DFT results

Compound	Symmetry	System	Theory	Remark	Result
Pd₄MgSb	C2/m, monoclinic	-	BEEF-vdW	-	mean density of states in a window of roughly ±0.4 eV centred on EF 0.380 states/eV per atom
RhIr₂(100) slab	I4/mmm, tetragonal	d_slab = 4.0 Å	MACE-MPA-0 (machine-learned potential)	-	surface energy γ 2.8 J/m2
NbTlNa₂O₄	I-42m, tetragonal	neutral Ne interstitial defect, 32 atoms/cell	PBEsol	-	median energy of optical transitions 6.847 eV
IrRu(110) slab	I4₁/amd, tetragonal	d_slab = 8.1 Å	LDA	-	work function 4.6 eV
φ-In₂Ag	I4/mcm, tetragonal	Hf on the Ag site, 1/8 substitution	r2SCAN	doubtful: the k-mesh, or the interpolation on it, may be too coarse	length of lattice vector a 6.925 Å; c 5.685 Å
SrO₃(100) slab	Aea2, orthorhombic	d_slab = 17.6 Å	r2SCAN	-	ionisation energy 4.3 eV
Ru₂Sc₃Mg	P4/mmm, tetragonal	-	AM05	-	mean density of states in a window of roughly ±0.4 eV centred on EF 0.570 states/eV per atom
Si₂CGe(110) slab	Fmm2, orthorhombic	d_slab = 13.0 Å	LDA	doubtful: it includes the strain energy of another functional's geometry	surface energy γ 1.2 J/m2